Compound; System; Method; Remark; Result
InGaZnO4 (amorphous, low density, 5.53 g/cm³); "O atom (bonded to 2 In and 1 Zn; 1.90 Å from the defect) at an O vacancy holding two H (charge 0; as two H on metals; the missing O was bonded to 4 In; nearest metals In at 2.1 Å, In at 2.3 Å, In at 2.3 Å, In at 2.5 Å and Zn at 3.5 Å)"; LAK on r2SCAN geometries; "such values missed their lab check; a learned potential made the glass; the structure isn't a minimum in HSE06; the sign means little, as η is near 1"; quadrupole coupling C_Q of ¹⁷O -4.14 MHz
BOC(CH3)(CHC(CH3)(O))_ad → acac_ad + B_ad on iridium (111); acac: acetylacetonate; optB88-vdW//rev-vdW-DF2; the same calculation in rev-vdW-DF2 missed its lab check; activation barrier from the adsorbed reactant 1.66 eV